Simulation summary

Within transition-state theory on HSE06-D3(BJ)//r2SCAN+rVV10, the reaction WF6 → WF5* + F* (opening one of the surface's Si-N bonds) on amorphous Si3N4 with 4.3 NH2 and 4.3 NH per nm² (1.16 nm² cell, gas at 10 Pa) (remark: r2SCAN+rVV10 missed its lab check on sticking probabilities; a higher saddle may lie on the way; an unconfirmed saddle; its edge-sharing tetrahedra may be unusually reactive; one patch of a glass that a learned potential made; the adsorbed molecule has a nearly broken bond; the product can fall back, so it assumes a further step that takes 1 s; the slab has a lower form; with estimated vibrations) is found to have a log10(r<sub>net</sub> / s⁻¹) per site at 150 °C, competing reactions neglected of 4.2, a log10(r<sub>net</sub> / s⁻¹) per site at 250 °C, competing reactions neglected of 2.9, a log10(r<sub>net</sub> / s⁻¹) per site at 350 °C, competing reactions neglected of 0.5 and a log10(r<sub>net</sub> / s⁻¹) per site at 450 °C, competing reactions neglected of -1.2. The reaction Si(OH)(OtBu)3 → C12H27O4Si* + H* (by O-H scission; Si(OH)(OtBu)3 = tris(tert-butoxy)(hydroxy)silane) on bare Mo(110) (1.12 nm² cell, gas at 10 Pa) was studied in transition-state theory on optB88-vdW//r2SCAN+rVV10 (remark: r2SCAN+rVV10 missed its lab check on sticking probabilities; crowded by its periodic images; the adsorbed molecule has a nearly broken bond; with estimated vibrations), where its log10(r<sub>net</sub> / s⁻¹) per site at 150 °C, competing reactions neglected equals 4.2, its log10(r<sub>net</sub> / s⁻¹) per site at 250 °C, competing reactions neglected equals 4.2, its log10(r<sub>net</sub> / s⁻¹) per site at 350 °C, competing reactions neglected equals 4.1 and its log10(r<sub>net</sub> / s⁻¹) per site at 450 °C, competing reactions neglected equals 4.1. Within transition-state theory on HSE06-D3(BJ)//r2SCAN+rVV10, the reaction Ru(EtCp)* + H2 → RuH(EtCp)* + H* (with that H on an atom that held the fragment) on hydroxylated monoclinic ZrO2(-111), with 4.5 bridging OH per nm², carrying the product of O-H* + Ru(EtCp)2 → O-Ru(EtCp)* + EtCpH (cell footprint 1.33 nm², gas pressure set to 10 Pa) (remark: not checked against measurements; the precursor's own reaction is doubtful; the product can fall back, so it assumes a further step that takes 1 s) is found to have a log10(r<sub>net</sub> / s⁻¹) per site at 150 °C, competing reactions neglected of -12.2, a log10(r<sub>net</sub> / s⁻¹) per site at 250 °C, competing reactions neglected of -11.9, a log10(r<sub>net</sub> / s⁻¹) per site at 350 °C, competing reactions neglected of -11.7 and a log10(r<sub>net</sub> / s⁻¹) per site at 450 °C, competing reactions neglected of -11.5. The reaction SiH3(NiPr2) → SiH2(NiPr2)* + H* (SiH3(NiPr2) = (diisopropylamino)silane) at a full inhibitor layer of (dimethylamino)trimethylsilane (bound by SiMe3(NMe2) → SiC5H14N* + ½ H2; 2.0 per nm²), less one molecule per cell, on bare (110) face of tungsten (cell footprint 1.48 nm², gas pressure set to 10 Pa) was studied in transition-state theory on rev-vdW-DF2//r2SCAN+rVV10 (remark: not checked against measurements; assumes that the H is carried off; with estimated vibrations), where its log10(r<sub>net</sub> / s⁻¹) per site at 150 °C, competing reactions neglected equals 4.3, its log10(r<sub>net</sub> / s⁻¹) per site at 250 °C, competing reactions neglected equals 4.3 and its log10(r<sub>net</sub> / s⁻¹) per site at 350 °C, competing reactions neglected equals 4.3. Within transition-state theory on HSE06-D3(BJ)//r2SCAN+rVV10, the reaction O-[C4H12NSi]* + HfCl4 → O-HfCl3* + [C4H12NSi]Cl* at a full inhibitor layer of (dimethylamino)trimethylsilane (bound by SiMe3(NMe2) → SiC4H12N* + CH3*; 0.9 per nm²) on bare a-Al<sub>2</sub>O<sub>3</sub> (cell footprint 1.11 nm², gas pressure set to 10 Pa) (remark: not checked against measurements; from a constrained structure, not a true saddle; one patch of a glass that a learned potential made; the product can fall back, so it assumes a further step that takes 1 s; with estimated vibrations) is found to have a log10(r<sub>net</sub> / s⁻¹) per site at 150 °C, competing reactions neglected of -17.4, a log10(r<sub>net</sub> / s⁻¹) per site at 250 °C, competing reactions neglected of -11.8 and a log10(r<sub>net</sub> / s⁻¹) per site at 350 °C, competing reactions neglected of -9.5. Within transition-state theory on optB88-vdW//r2SCAN+rVV10, the reaction MoCl5 → MoCl4* + Cl* at a full inhibitor layer of acetic acid (bound by AcOH → C2H3O2* + ½ H2; 7.2 per nm²), less one molecule per cell, on bare (111) face of platinum (cell footprint 1.67 nm², gas pressure set to 10 Pa) (remark: not checked against measurements; each molecule is taken to wait as the bound ion; the adsorbed precursor is ionized, so this holds only at about one per cell; the inhibitors move aside, over an unknown barrier; the product can fall back, so it assumes a further step that takes 1 s; with estimated vibrations) is found to have a log10(r<sub>net</sub> / s⁻¹) per site at 250 °C, competing reactions neglected of -16.6, a log10(r<sub>net</sub> / s⁻¹) per site at 400 °C, competing reactions neglected of -15.8 and a log10(r<sub>net</sub> / s⁻¹) per site at 550 °C, competing reactions neglected of -15.3. The reaction Hf(NMe2)4 → Hf(NMe2)3* + NMe2* (Hf(NMe2)4 = tetrakis(dimethylamido)hafnium) at a full inhibitor layer of 1-hexyne (bound by BuCCH → C6H9* + ½ H2; 6.3 per nm²), less one molecule per cell, on bare (0001) face of ruthenium (cell footprint 1.57 nm², gas pressure set to 10 Pa) was studied in transition-state theory on optB88-vdW//r2SCAN+rVV10 (remark: not checked against measurements; from a constrained structure, not a true saddle; the final products' energy is unknown; with estimated vibrations), where its log10(r<sub>net</sub> / s⁻¹) per site at 150 °C, competing reactions neglected equals -66.5, its log10(r<sub>net</sub> / s⁻¹) per site at 250 °C, competing reactions neglected equals -55.1 and its log10(r<sub>net</sub> / s⁻¹) per site at 350 °C, competing reactions neglected equals -47.3. Within transition-state theory on r2SCAN+rVV10, the reaction [C2H5O]* + MoCl5 → Cl* + [C2H5O]MoCl4 at a full inhibitor layer of ethanol (bound by EtOH + OH* → C2H5O* + H2O; 5.9 per nm²), less one molecule per cell, on amorphous HfO2 with 6.7 OH per nm² (1.19 nm² cell, gas at 10 Pa) (remark: not checked against measurements; a structure isn't fully relaxed; from a constrained structure, not a true saddle; in the adsorbed product the ligand only bridges to the surface; its electronic state is in doubt; one patch of a glass that a learned potential made; the separated products may be too high; the top may be a constrained point on the way into the layer; with estimated vibrations) is found to have a log10(r<sub>net</sub> / s⁻¹) per site at 250 °C, competing reactions neglected of -0.9, a log10(r<sub>net</sub> / s⁻¹) per site at 400 °C, competing reactions neglected of -1.2 and a log10(r<sub>net</sub> / s⁻¹) per site at 550 °C, competing reactions neglected of -1.3. The reaction Ge-H* + BCl3 → Ge-Cl* + BHCl2 on dimerized (100) face of Si<sub>0.5</sub>Ge<sub>0.5</sub> (2×1 reconstruction, every dimer atom singly H-terminated) (cell footprint 1.22 nm², gas pressure set to 10 Pa) was studied in transition-state theory on r2SCAN+rVV10 (remark: this method missed its lab check on sticking probabilities; one random arrangement of the alloy), where its log10(r<sub>net</sub> / s⁻¹) per site at 150 °C, competing reactions neglected equals -3.3, its log10(r<sub>net</sub> / s⁻¹) per site at 250 °C, competing reactions neglected equals -2.6, its log10(r<sub>net</sub> / s⁻¹) per site at 350 °C, competing reactions neglected equals -2.1 and its log10(r<sub>net</sub> / s⁻¹) per site at 450 °C, competing reactions neglected equals -1.7. Within transition-state theory on rev-vdW-DF2//r2SCAN+rVV10, the reaction [C2H3O2]* + Ru(EtCp)2 → EtCp* + [C2H3O2]Ru(EtCp) (Ru(EtCp)2 = bis(ethylcyclopentadienyl)ruthenium) at a full inhibitor layer of acetic acid (bound by AcOH + OH* → C2H3O2* + H2O; 3.4 per nm²) on native oxide of tungsten, modeled as amorphous WO<sub>3</sub> with 4.1 OH per nm² (cell footprint 1.46 nm², gas pressure set to 10 Pa) (remark: not checked against measurements; from a constrained structure, not a true saddle; one patch of a glass that a learned potential made; with estimated vibrations) is found to have a log10(r<sub>net</sub> / s⁻¹) per site at 150 °C, competing reactions neglected of -34.2, a log10(r<sub>net</sub> / s⁻¹) per site at 250 °C, competing reactions neglected of -27.1 and a log10(r<sub>net</sub> / s⁻¹) per site at 350 °C, competing reactions neglected of -22.2. Within transition-state theory on rev-vdW-DF2//r2SCAN+rVV10, the reaction Ru(tmm)(CO)3 → Ru(tmm)(CO)2* + CO (Ru(tmm)(CO)3 = tricarbonyl(trimethylenemethane)ruthenium) at a full inhibitor layer of CF3COOH (bound by CF3COOH + OH* → C2O2F3* + H2O; 3.4 per nm²), less one molecule per cell, on a-SiO<sub>2</sub> with an OH site density of 4.1 sites/nm² (cell footprint 1.45 nm², gas pressure set to 10 Pa) (remark: not checked against measurements; an unconfirmed saddle; one patch of a glass that a learned potential made; the slab has a lower form; with estimated vibrations) is found to have a log10(r<sub>net</sub> / s⁻¹) per site at 150 °C, competing reactions neglected of -18.9, a log10(r<sub>net</sub> / s⁻¹) per site at 250 °C, competing reactions neglected of -15.6 and a log10(r<sub>net</sub> / s⁻¹) per site at 350 °C, competing reactions neglected of -13.3. The reaction Hf(NMe2)4 → Hf(NMe2)3* + NMe2* (Hf(NMe2)4 = tetrakis(dimethylamido)hafnium) at a full inhibitor layer of acetic acid (bound by AcOH + OH* → C2H3O2* + H2O; 5.6 per nm²) on Cu2O(100) with 5.6 bridging OH per nm² (a model of copper's native oxide) (1.43 nm² cell, gas at 10 Pa) was studied in transition-state theory on r2SCAN+rVV10 (remark: not checked against measurements; a surface atom is drawn up, over an unknown barrier; from a constrained structure, not a true saddle; in the adsorbed product the ligand only bridges to the surface; its electronic state is in doubt; the product can fall back, so it assumes a further step that takes 1 s; with estimated vibrations), where its log10(r<sub>net</sub> / s⁻¹) per site at 150 °C, competing reactions neglected equals -29.1, its log10(r<sub>net</sub> / s⁻¹) per site at 250 °C, competing reactions neglected equals -27.2 and its log10(r<sub>net</sub> / s⁻¹) per site at 350 °C, competing reactions neglected equals -26.0. Within transition-state theory on r2SCAN+rVV10, the reaction SiMe2(C2H4CF3)(NMe2) → C7H15F3NSi* + H* (by C-H scission; SiMe2(C2H4CF3)(NMe2) = (dimethylamino)dimethyl(3,3,3-trifluoropropyl)silane) on bare Cu(111) (0.88 nm² cell, gas at 10 Pa) (remark: this method missed its lab check on sticking probabilities; assumes that the H is carried off; crowded by its periodic images) is found to have a log10(r<sub>net</sub> / s⁻¹) per site at 150 °C, competing reactions neglected of 0.5, a log10(r<sub>net</sub> / s⁻¹) per site at 250 °C, competing reactions neglected of 0.0, a log10(r<sub>net</sub> / s⁻¹) per site at 350 °C, competing reactions neglected of -0.3 and a log10(r<sub>net</sub> / s⁻¹) per site at 450 °C, competing reactions neglected of -0.4. The reaction O-H* + Hf(NMe2)4 → O-Hf(NMe2)3* + HNMe2 (Hf(NMe2)4 = tetrakis(dimethylamido)hafnium) at a full inhibitor layer of (dimethylamino)trimethylsilane (bound by SiMe3(NMe2) + H* → SiC3H9* + C2H7N; 3.9 per nm²), less one molecule per cell, on a-Ta<sub>2</sub>O<sub>5</sub> with an OH site density of 4.7 sites/nm² (cell footprint 1.27 nm², gas pressure set to 10 Pa) was studied in transition-state theory on r2SCAN+rVV10 (remark: not checked against measurements; an unconfirmed saddle; one patch of a glass that a learned potential made; the slab has a lower form; with estimated vibrations), where its log10(r<sub>net</sub> / s⁻¹) per site at 150 °C, competing reactions neglected equals -2.6, its log10(r<sub>net</sub> / s⁻¹) per site at 250 °C, competing reactions neglected equals -3.1 and its log10(r<sub>net</sub> / s⁻¹) per site at 350 °C, competing reactions neglected equals -3.5.